{"compound": "bare Cu(100)", "system": "reaction Hf(NMe2)4 → C8H23HfN4* + H* (by C-H scission; Hf(NMe2)4 = tetrakis(dimethylamido)hafnium) at a full inhibitor layer of aniline (bound by aniline → C6H6N* + ½ H2; 3.9 per nm²), less one molecule per cell,, 1.01 nm² cell", "method": "r2SCAN+rVV10", "remark": "not checked against measurements; from a constrained structure, not a true saddle; the inhibitors move aside, over an unknown barrier", "E_TS relative to the separated reactants [eV]": 0.19, "E_TS − E_IS, with the adsorbed state as initial state (IS) [eV]": 1.27}
{"compound": "bare W(110) slab", "system": "reaction [C4H9S]* + Hf(MeCp)2Me(OMe) → Me* + [C4H9S]Hf(MeCp)2(OMe) (Hf(MeCp)2Me(OMe) = methoxo(methyl)bis(methylcyclopentadienyl)hafnium) at a full inhibitor layer of butanethiol (bound by BuSH → C4H9S* + ½ H2; 6.1 per nm²), less one molecule per cell,, in-plane cell area 1.48 nm²", "method": "r2SCAN+rVV10", "remark": "not checked against measurements; from a constrained structure, not a true saddle; the reference layer relaxed to a lower form", "E_TS relative to the separated reactants [eV]": 4.42, "E_TS − E_IS, with the adsorbed state as initial state (IS) [eV]": 5.14}
{"compound": "Si0.5Ge0.5(100) surface with each dimer's Si bearing OH and its Ge bearing H, on alternate sides of the dimer row", "system": "reaction O-H* + RuO4 → O-RuO3(OH)*, in-plane cell area 1.22 nm²", "method": "rev-vdW-DF2//r2SCAN+rVV10", "remark": "r2SCAN+rVV10 missed its lab check on barriers; a lower path may exist; one random arrangement of the alloy", "E_TS relative to the separated reactants [eV]": -0.28}
{"compound": "a-HfO2 slab with 6.7 surface OH per nm²", "system": "reaction O-H* + HfCp(OMe)3 → O-Hf(OMe)3* + CpH (HfCp(OMe)3 = (cyclopentadienyl)trimethoxohafnium) at a full inhibitor layer of (dimethylamino)trimethylsilane (bound by SiMe3(NMe2) + H* → SiC3H9* + C2H7N; 2.5 per nm²), less one molecule per cell,, in-plane cell area 1.19 nm²", "method": "optB88-vdW//r2SCAN+rVV10", "remark": "not checked against measurements; one patch of a glass that a learned potential made", "E_TS relative to the separated reactants [eV]": -0.76, "E_TS − E_IS, with the adsorbed state as initial state (IS) [eV]": 0.89, "transition-state energy difference between the inhibited and uninhibited surfaces (inhibited − uninhibited, each at its best site) [eV]": 0.88, "ΔE_rxn (separated reactants → adsorbed products) [eV]": -2.38, "ΔE_rxn (separated reactants → separated products) [eV]": -1.74}
{"compound": "(110)-oriented Mo with a (2×1) superstructure of O in threefold hollows (one O per two surface Mo atoms)", "system": "reaction [C4H9S]* + HfCl4 → Cl* + [C4H9S]HfCl3* at a full inhibitor layer of butanethiol (bound by BuSH → C4H9S* + ½ H2; 5.0 per nm²), less one molecule per cell,, in-plane cell area 1.82 nm²", "method": "r2SCAN+rVV10", "remark": "not checked against measurements; the reference layer relaxed to a lower form; the top may be a constrained point on the way into the layer", "E_TS relative to the separated reactants [eV]": -0.14}
{"compound": "methyl-terminated amorphous SiO2 with residual OH (2.8 Si-CH3 and 1.4 OH per nm²), a model of SiOCH", "system": "reaction O-H* + Ru(EtCp)2 → O-Ru(EtCp)* + EtCpH (Ru(EtCp)2 = bis(ethylcyclopentadienyl)ruthenium) at a full inhibitor layer of (3-aminopropyl)triethoxysilane (bound by APTES + H* → SiC7H18NO2* + C2H6O; 0.7 per nm²), in-plane cell area 1.45 nm²", "method": "r2SCAN+rVV10", "remark": "not checked against measurements; one patch of a glass that a learned potential made; the slab may have a lower form", "E_TS relative to the separated reactants [eV]": 1.95, "E_TS − E_IS, with the adsorbed state as initial state (IS) [eV]": 2.76, "transition-state energy difference between the inhibited and uninhibited surfaces (inhibited − uninhibited, each at its best site) [eV]": 0.77, "ΔE_rxn (separated reactants → adsorbed products) [eV]": 1.18, "ΔE_rxn (separated reactants → separated products) [eV]": 2.65}
{"compound": "bare TiN(100)", "system": "reaction Ru(acac)2(CO)2 → Ru(acac)(CO)2* + acac* (Ru(acac)2(CO)2 = bis(acetylacetonato)dicarbonylruthenium), 1.78 nm² cell", "method": "r2SCAN+rVV10", "remark": "this method missed its lab check on barriers; from a constrained structure, not a true saddle", "E_TS relative to the separated reactants [eV]": 0.17}
{"compound": "(0001) surface of wurtzite CoO bearing 5.7 bridging OH groups per square nanometre, representing cobalt native oxide", "system": "reaction Hf(NO3)4 → Hf(NO3)3* + NO3*, in-plane cell area 1.40 nm²", "method": "HSE06-D3(BJ)//r2SCAN+rVV10", "remark": "r2SCAN+rVV10 missed its lab check on barriers; a lower path may exist", "E_TS relative to the separated reactants [eV]": -1.86}
{"compound": "bare Ru(0001) slab", "system": "reaction Ru(tmm)(CO)3 → Ru(tmm)(CO)2* + CO* (Ru(tmm)(CO)3 = tricarbonyl(trimethylenemethane)ruthenium) at a full inhibitor layer of diethyl disulfide (bound by Et2S2 → 2 C2H5S*; 2.5 per nm²), in-plane cell area 1.57 nm²", "method": "r2SCAN+rVV10", "remark": "not checked against measurements; from a constrained structure, not a true saddle; the inhibitors move aside, over an unknown barrier; the top may be a constrained point on the way into the layer", "E_TS relative to the separated reactants [eV]": 0.42, "transition-state energy difference between the inhibited and uninhibited surfaces (inhibited − uninhibited, each at its best site) [eV]": 4.36}
{"compound": "Si(100)-(2×1):NH2,H (one pair per dimer, NH2 confined to one side of the dimer row)", "system": "reaction Si-H* + RuCp2 → Si-Ru(C5H5)* + CpH (RuCp2 = bis(cyclopentadienyl)ruthenium), in-plane cell area 1.18 nm²", "method": "HSE06-D3(BJ)//r2SCAN+rVV10 with a ωB97M-V cluster correction", "remark": "r2SCAN+rVV10 missed its lab check on barriers", "E_TS relative to the separated reactants [eV]": 1.99}
{"compound": "distorted bare cubic TaN(100) surface", "system": "reaction Mo(PhEt)2 → C16H19Mo* + H* (by C-H scission, with the H going to the surface's N; Mo(PhEt)2 = bis(ethylbenzene)molybdenum), in-plane cell area 1.54 nm²", "method": "RPBE//r2SCAN+rVV10", "remark": "r2SCAN+rVV10 missed its lab check on barriers; a higher saddle may lie on the way; a structure isn't fully relaxed; its electronic state is in doubt; the ideal slab's distortion is peculiar to this cell", "E_TS relative to the separated reactants [eV]": 1.83}
{"compound": "hydroxylated hexagonal La2O3(0001) (10.0 OH/nm²)", "system": "reaction [C6H6N]* + MoO2Cl2 → Cl* + [C6H6N]MoO2Cl at a full inhibitor layer of aniline (bound by aniline + OH* → C6H6N* + H2O; 3.3 per nm²), less one molecule per cell,, in-plane cell area 1.20 nm²", "method": "HSE06-D3(BJ)//r2SCAN+rVV10", "remark": "not checked against measurements; from a constrained structure, not a true saddle; the products lie above the transition state; the slab has a lower form; the surface has many forms, and lower ones may exist", "E_TS relative to the separated reactants [eV]": -1.62}
{"compound": "monoclinic ZrO2(-111), hydroxylated (4.5 bridging OH per nm²)", "system": "reaction O-H* + Zr(NMe2)4 → O-Zr(NMe2)3* + HNMe2 (Zr(NMe2)4 = tetrakis(dimethylamido)zirconium) at a full inhibitor layer of butanethiol (bound by BuSH + OH* → C4H9S* + H2O; 3.0 per nm²), less one molecule per cell,, in-plane cell area 1.33 nm²", "method": "ωB97M-V//r2SCAN+rVV10", "remark": "not checked against measurements; an unconfirmed saddle; other bonds change too", "E_TS relative to the separated reactants [eV]": -1.39, "E_TS − E_IS, with the adsorbed state as initial state (IS) [eV]": 0.46, "transition-state energy difference between the inhibited and uninhibited surfaces (inhibited − uninhibited, each at its best site) [eV]": 1.31}